| crystal | case | theory | remark | result |
|---|---|---|---|---|
| nitrided SiO2 on the polar faces of 4H-SiC | Si atom (bonded to 5 O at 1.65 to 1.74 Å; bonded to the added O; 1.9 Å into the amorphous SiO2 from the interface at the C face (000-1) of 4H-SiC) at interstitial O (charge -2; 0.6 Å into the amorphous SiO2 from the interface at the C face (000-1) of 4H-SiC) in a stack | PBEsol ΔSCF on HSE06 geometries | atoms' shifts narrowly missed their lab check; one small model of the interface; a lower structure may be missing; the frozen core made Si's shifts 12% too large in test molecules | Si 2p binding energy shift with respect to the same atom without the defect -1.73 eV; Si 2p binding-energy shift excluding final-state screening, vs. the same atom with no defect -1.53 eV; final-state component of the Si 2p CLS vs. the same atom in the defect-free cell -0.20 eV |
| Si | complex of Te on a lattice site and As on a lattice site (Te(Si)–As(Si)), charge +1, atom: Si with 3 Si at 2.33 to 2.35 Å and 1 Te at 2.59 Å, 2.6 Å from the defect | PBEsol ΔSCF on r2SCAN geometries | such values missed their lab check; one k-point can split like atoms by about 0.3 eV; the frozen core may make Si's shifts 10 to 20% too large | Si 2p XPS chemical shift relative to the defect-free host 0.73 eV |
| layer of SiO2 on top of Si3N4 | Si atom (bonded to 1 O at 1.61 Å, 2 N at 1.67 to 1.80 Å and 1 Cl at 2.02 Å; bonded to the added Cl; 0.8 Å into the amorphous Si3N4 from the interface) at a Si dangling bond (backed by two N and one O) with added Cl (charge 0; 0.1 Å into the amorphous SiO2 from the interface) in a stack | HSE06 ΔSCF | atoms' shifts narrowly missed their lab check; one small model of the interface; the frozen core made Si's shifts 12% too large in test molecules | Si 2p binding energy shift with respect to the same atom without the defect 0.69 eV |
| HfO2/SiO2 gate stack on Si(001) | Si atom (bonded to 1 O at 1.66 Å and 3 Si at 2.33 to 2.43 Å; 5.1 Å from the defect's centre; 0.5 Å into the Si from the Si/SiO2 interface at the channel's upper face) at interstitial H (charge +1; 0.9 Å into the Si from the Si/SiO2 interface at the channel's upper face) in a stack | PBEsol ΔSCF on HSE06 geometries | atoms' shifts narrowly missed their lab check; one small model of the interface; a final state kept from drawing electrons into an empty level; the frozen core made Si's shifts 12% too large in test molecules | Si 2p binding energy shift with respect to the same atom without the defect 0.22 eV; Si 2p binding-energy shift excluding final-state screening, vs. the same atom with no defect 0.26 eV; final-state component of the Si 2p CLS vs. the same atom in the defect-free cell -0.04 eV |